DFT results

Y2IrNi (Fm-3m), neutral Y monovacancy (V_{Y}), 32-atom cell, from the pure elements
functional: DFT-HSE06
remark: doubtful: it includes the strain energy of another functional's geometry
formation energy E_f: 3.29 eV

La5Ga2Sn (I4/mcm), neutral antisite Ga on the Sn sublattice (Ga_{Sn}), 32-atom cell, from the pure elements
functional: DFT-PBEsol
formation energy E_f: 0.78 eV

ordered In0.5Al0.5As0.5Sb0.5 (P3m1), neutral antisite In on the Al sublattice (In_{Al}), 36-atom cell, from the pure elements
functional: optB88-vdW
remark: doubtful: it includes the strain energy of another functional's geometry
formation energy E_f: 0.74 eV

MgPt2Ga (I4/mmm), neutral Mg monovacancy (V_{Mg}), 32-atom cell, from the pure elements
functional: optB88-vdW
remark: doubtful: it includes the strain energy of another functional's geometry
formation energy E_f: 1.47 eV

WTi3O8 (Pmm2), neutral O vacancy (site 4 of 6), 24-atom cell, from the pure elements
functional: r2SCAN+rVV10
remark: doubtful: it includes the strain energy of another functional's geometry
formation energy E_f: 4.87 eV

GaAl5PAs5 (R3), neutral As monovacancy (V_{As}) (site 1 of 3), 24-atom cell, from the pure elements
functional: DFT-PBEsol
remark: doubtful
formation energy E_f: 3.83 eV

ScPoBr (Pmmn), neutral antisite Po on the Sc sublattice (Po_{Sc}), 24-atom cell, from the pure elements
functional: r2SCAN+D3(BJ)
formation energy E_f: 4.50 eV

W3VS4Se4 (Cm), neutral W monovacancy (v_{W}) (site 1 of 3), 24-atom cell, from the pure elements
functional: rVV10
formation energy E_f: 4.38 eV

Mg14ZrNi (P-6m2), neutral Mg monovacancy (V_{Mg}) (next to 10 Mg and 2 Zr), 32-atom cell, from the pure elements
functional: optB88-vdW
remark: doubtful: it includes the strain energy of another functional's geometry
formation energy E_f: 1.26 eV

Hf2S2SeTe (P1), neutral Li interstitial, 24-atom cell, from the pure elements
functional: HSE06+D3(BJ)
remark: doubtful: it includes the strain energy of another functional's geometry
formation energy E_f: -1.67 eV

Ta4Al2CN (P-3m1), neutral N monovacancy (V_{N}), 32-atom cell, from the pure elements
functional: DFT-r2SCAN
formation energy E_f: 2.12 eV

cubic Laves phase HfCr2, neutral Hf monovacancy (V_{Hf}), 24-atom cell, Hf-rich
functional: PET-OMAD-S (machine-learned potential)
formation energy E_f: 4.25 eV

ZrPd3 (I4/mmm), neutral Pd-on-Zr antisite, 32-atom cell, Zr-rich
functional: MS0
remark: doubtful: it includes the strain energy of another functional's geometry
formation energy E_f: 4.17 eV

Ge5Si7 (P-4m2), neutral Si monovacancy (V_{Si}) (site 3 of 4), 48-atom cell, Ge-rich
functional: DFT-HSE06
remark: doubtful: it includes the strain energy of another functional's geometry
formation energy E_f: 3.59 eV

ordered Hg0.75Zn0.25Se0.5Te0.5 (R3m), neutral Hg monovacancy (V_{Hg}) (site 3 of 3), 32-atom cell, from the pure elements
functional: r2SCAN+D3(BJ)
remark: doubtful
formation energy E_f: 1.06 eV

WRu3Si2 (P4/mmm), neutral N interstitial, 24-atom cell, from the pure elements
functional: BLYP
remark: doubtful: it includes the strain energy of another functional's geometry
formation energy E_f: 0.19 eV

ordered GaP0.25As0.375Sb0.375 (P3m1), neutral Sb self-interstitial (Sb_{i}), 48-atom cell, from the pure elements
functional: PET-MAD-S 1.6 (machine-learned potential)
remark: doubtful: the cell, or its vacuum, may be too small for this result
formation energy E_f: 3.71 eV

LaRhGa (P6_3/mmc), neutral La monovacancy (V_{La}), 24-atom cell, from the pure elements
functional: DFT-PBEsol
formation energy E_f: 3.79 eV

Mg3Sc6O (R-3m), neutral antisite Sc on the Mg sublattice (Sc_{Mg}), 40-atom cell, from the pure elements
functional: MACE-MPA-0 (machine-learned potential)
formation energy E_f: -0.13 eV

La2HfO5 (Cmcm), neutral La-on-Hf antisite, 48-atom cell, from the pure elements
functional: r2SCAN+D3(BJ)
formation energy E_f: 3.85 eV

NbW3Se5Te3 (Cm), neutral Se vacancy (site 1 of 5), 24-atom cell, from the pure elements
functional: PET-MAD-S 1.6 (machine-learned potential)
remark: doubtful: it includes the strain energy of another functional's geometry
formation energy E_f: 3.77 eV

Ir2Ni (Pnma), neutral Ir monovacancy (V_{Ir}) (site 1 of 2), 24-atom cell, Ir-rich
functional: DFT-r2SCAN
formation energy E_f: 1.53 eV

NbFe4Pd (F-43m), neutral Nb-on-Pd antisite, 24-atom cell, from the pure elements
functional: DFT (LDA)
remark: doubtful: it includes the strain energy of another functional's geometry
formation energy E_f: -0.70 eV

LaAg5 (F-43m), neutral antisite La on the Ag sublattice (La_{Ag}) (16-fold site), 24-atom cell, La-rich
functional: r2SCAN+D4
formation energy E_f: 0.54 eV